1. ordered In0.4Ga0.2Al0.4N [R3m, no. 160]: DFT-r2SCAN formation enthalpy -0.70 eV atom⁻¹
2. Pd1 Pt1 W1 [Cmcm, no. 63]: DFT-PBEsol atomic volume 14.8 Å³/atom